Computed values

compound	space group	system	functional	remark	result
NH₂-terminated α-cristobalite SiO₂(101) (4.9 NH₂/nm²)	-	reaction NH2* + aniline → NHPh* + NH3, simulation cell cross-section 1.63 nm²	HSE06-D3(BJ)//r²SCAN+rVV10	not checked against measurements; the slab has a lower form; the surface is metastable, as it has a lower form	reaction energy (from the separated reactants to the adsorbed products) -0.76 eV; reaction energy (from the separated reactants to the separated products) -0.32 eV; desorption energy of the gaseous product 0.44 eV
Heusler ScCu₂In	-	-	PBEsol	not checked against measurements	product ρλ of resistivity and mean free path (constant mean free path) 13.2 ×10⁻¹⁶ Ω m²
polar o-phase (Pca21) ZrO₂ (101) film with 8 layers of metal ions and vacuum on both sides	-	polar c axis, 1×2 supercell, 3 F⁻ adsorbed on the positive surface and as many O replaced by F on the negative surface per 74 Å² cell	one-shot HSE06 on r²SCAN+rVV10 orbitals and geometries	not checked against measurements; includes the effect of the field from its faces' net charge	excess energy per surface area (mean of both faces, relative to the crystal and free HF and H2O at 0 K) 0.748 J/m²; energy relative to the bulk monoclinic (P21/c) phase and free HF and H2O at 0 K 278.9 meV per cation; energy change from the bare film (per pair of charges put on the faces, taking up HF and giving off H2O, negative if favorable) -3.184 eV
one Sc atom on free-standing graphene with a four-atom hole (one C and its three neighbours) whose 6 rim atoms each carry one H	-	-	HSE06+rVV10 on r²SCAN+rVV10 geometries	not checked against measurements; leaving the opening costs more	barrier to pass through the sheet from where it lands 0.21 eV
an isolated pair of neutral F and Tc atoms	-	lowest electronic state found, spin-unrestricted	scalar-relativistic ωB97M-V	unlike r2SCAN's	net number of unpaired spins (0.2 Å apart) 0.00; net number of unpaired spins (1.3 Å apart) 0.00
gas-phase dissociative electron attachment e⁻ + Ru(tBu-dad) → Ru + tBu-dad⁻	-	tBu-dad: 1,4-di-tert-butyl-1,4-diazabutadiene	r²SCAN-D4//ωB97X-D3(BJ)	not checked against measurements; a ground state's spin is unsure; an atom's spin-orbit lowering may be too small	thermochemical threshold energy at 0 K 2.34 eV
SrAl₂	Imma	r²SCAN geometry, a < c < b setting	PBEsol	-	product ρλ of resistivity and mean free path (constant mean free path, along a) 29.3 ×10⁻¹⁶ Ω m²; product ρλ of resistivity and mean free path (constant mean free path, along b) 54.4 ×10⁻¹⁶ Ω m²; product ρλ of resistivity and mean free path (constant mean free path, along c) 41.1 ×10⁻¹⁶ Ω m²; product ρλ of resistivity and mean free path (constant mean free path, from the conductivity's mean over directions) 39.1 ×10⁻¹⁶ Ω m²
CH₃CCH₂(ads) on Cu(111)	-	-	rev-vdW-DF2	-	shortest bond from adsorbate C to surface Cu 1.99 Å; longest C-H bond length within the adsorbate 1.11 Å; longest C-C bond length within the adsorbate 1.52 Å